Computed values

When an unsupported 12-cation-layer ZrO$_2$ (011) slab cleaved from the antipolar Pbca phase (indexed with a = 10.1 Å, b = 5.3 Å, c = 5.1 Å, no adsorbates) is calculated with r2SCAN+rVV10 (remark: not checked against measurements), the mean cation Bader charge Q$_B$ in cation layer 1 from the surface, averaged over the upper and lower faces is 2.58 e, the mean cation Bader charge Q$_B$ in cation layer 2 from the surface, averaged over the upper and lower faces is 2.65 e, the mean cation Bader charge Q$_B$ in cation layer 3 from the surface, averaged over the upper and lower faces is 2.68 e, the mean cation Bader charge Q$_B$ in cation layer 4 from the surface, averaged over the upper and lower faces is 2.68 e, the mean cation Bader charge Q$_B$ in cation layer 5 from the surface, averaged over the upper and lower faces is 2.68 e and the mean cation Bader charge Q$_B$ in cation layer 6 from the surface, averaged over the upper and lower faces is 2.68 e. When a freestanding (001)-oriented tetragonal Hf$_{0.5}$Zr$_{0.5}$O$_2$ (P42/nmc) thin film with a thickness of 6 cation layers (indices based on a 3.6 × 3.6 × 5.2 Å unit cell, alternating Hf/Zr layers, 1 substitution(s) of 2 Cl for one O per 26 Å² on each side) is calculated with r2SCAN+rVV10 (remark: not checked against measurements; the film left that phase as it relaxed, and what it became depends on the search), the mean cation Bader charge Q$_B$ in cation layer 1 from the surface, averaged over the upper and lower faces is 2.57 e, the mean cation Bader charge Q$_B$ in cation layer 2 from the surface, averaged over the upper and lower faces is 2.66 e and the mean cation Bader charge Q$_B$ in cation layer 3 from the surface, averaged over the upper and lower faces is 2.66 e. When a free-standing (010) film of 5 cation layers cut from non-polar orthorhombic (Pbcn) HfO2 (indexed on a 4.9 × 5.7 × 5.2 Å cell, bare) is calculated with r2SCAN+rVV10 (remark: not checked against measurements), the mean cation Bader charge Q$_B$ in cation layer 1 from the surface, averaged over the upper and lower faces is 2.59 e, the mean cation Bader charge Q$_B$ in cation layer 2 from the surface, averaged over the upper and lower faces is 2.66 e and the mean cation Bader charge Q$_B$ in cation layer 3 from the surface, averaged over the upper and lower faces is 2.66 e.